Q: What does r²SCANh give for SnPt3O8 (space group #14)?
A: The magnetic moment is 0.00 μB/atom.

Q: What does r²SCAN+D4 give for SiAs (space group #160)?
A: The magnetic moment is 0.00 μB/atom.

Task: estimate the HSE06 result for VCuNa2O4 (space group #31).
Answer: magnetic moment 0.00 μB/atom

Task: estimate the r²SCAN+rVV10 result for Sn3Te2Se (space group #62).
Answer: magnetic moment 0.00 μB/atom

Q: What does r2SCAN give for AgCu7P16 (space group #1)?
A: The magnetic moment is 0.00 μB/atom.

Q: What does r²SCAN+U give for Mo6ScBi7O30 (space group #148)?
A: The magnetic moment is 0.00 μB/atom.

Task: estimate the r2SCAN result for Zr6AsS4 (space group C2/m) (remark: the magnetic order is undecided).
Answer: magnetic moment 0.07 μB/atom

Q: What does r²SCAN+rVV10 give for NaB12N15 (space group #38)?
A: The magnetic moment is 0.00 μB/atom.

Task: estimate the r²SCANh result for Mo3Ti5Li2O20 (space group #30).
Answer: magnetic moment 0.00 μB/atom

Task: estimate the r²SCAN+rVV10 result for Hg2Ge2O7 (space group Fd-3m).
Answer: magnetic moment 0.18 μB/atom

Task: estimate the r2SCAN result for Zr2B2N (space group #166).
Answer: magnetic moment 0.00 μB/atom

Task: estimate the r2SCAN result for CaC2-type BaC2.
Answer: magnetic moment 0.00 μB/atom

Q: What does r2SCAN give for Sn3Hg4 (space group #166)?
A: The magnetic moment is 0.00 μB/atom.

Q: What does LDA give for Ti2Hf2N3Cl2 (space group #164)?
A: The magnetic moment is 0.00 μB/atom.

Q: What does r2SCAN give for InRe5Y3 (space group #194)?
A: The magnetic moment is 0.00 μB/atom.

Q: What does HSE06 give for CrMo2Si2B6P12 (space group #5)?
A: The magnetic moment is 0.00 μB/atom.

Task: estimate the HSE06 result for Be2Ga6Sn3B2O20 (space group P-1).
Answer: magnetic moment 0.00 μB/atom

Task: estimate the r2SCAN result for MnGeO4 (space group #13).
Answer: magnetic moment 0.00 μB/atom

Q: What does r2SCAN give for NiFe3 (space group #123)?
A: The magnetic moment is 2.26 μB/atom.

Q: What does HSE06 give for TaNaSe2 (space group #194)?
A: The magnetic moment is 0.00 μB/atom.

Q: What does r²SCAN+rVV10 give for CdNaBSe3 (space group #9)?
A: The magnetic moment is 0.00 μB/atom.

Q: What does r2SCAN give for NbTi2Hf3N6 (space group #8)?
A: The magnetic moment is 0.00 μB/atom.

Q: What does LDA give for GaIn2Mg5 (space group #140)?
A: The magnetic moment is 0.00 μB/atom.

Task: estimate the r2SCAN result for MnP-type WP.
Answer: magnetic moment 0.00 μB/atom